Computed values

## Cu (111), bare, inhibitor layer of pentanenitrile (bound by BuCN → C5H8N* + ½ H2), 1.48 nm² supercell
optB88-vdW//r2SCAN+rVV10 results
remark: r2SCAN+rVV10 missed its lab check on layers' densities and losses; the full layer is unfavourable at 200 °C and 100 Pa; this layer may not form
saturated surface coverage, with filling stopped when sites run out or the energy gain per further molecule is more than 0.5 eV below that of the first: 6.1 molecules per nm²

## Ru (0001), bare, inhibitor layer of (diethylamino)trimethylsilane (bound by SiMe3(NEt2) → SiC7H18N* + ½ H2), 1.57 nm² supercell
r2SCAN+rVV10 results
remark: this method missed its lab check on layers' densities and losses
saturated surface coverage, with filling stopped when sites run out or the energy gain per further molecule is more than 1.0 eV below that of the first: 1.9 molecules per nm²

## α-cristobalite SiO2(101) with 4.9 NH2 per nm², inhibitor layer of butanethiol (bound by BuSH + NH2* → C4H9S* + NH3), 1.63 nm² cell
HSE06-D3(BJ)//r2SCAN+rVV10 results
remark: r2SCAN+rVV10 missed its lab check on layers' densities and losses; the slab has a lower form; this layer may not form
saturated surface coverage, with filling stopped when sites run out or the energy gain per further molecule is more than 0.5 eV below that of the first: 4.9 molecules per nm²

## amorphous Si$_3$N$_4$ with 4.3×10¹⁴ cm⁻² NH$_2$ and 4.3×10¹⁴ cm⁻² NH, inhibitor layer of acetic acid (bound by AcOH + NH2* → C2H3O2* + NH3), 1.16 nm² supercell
optB88-vdW//r2SCAN+rVV10 results
remark: r2SCAN+rVV10 missed its lab check on layers' densities and losses; one patch of a glass that a learned potential made; the slab has a lower form
saturated surface coverage, with filling stopped when sites run out or the energy gain per further molecule is more than 0.6 eV below that of the first: 4.3 molecules per nm²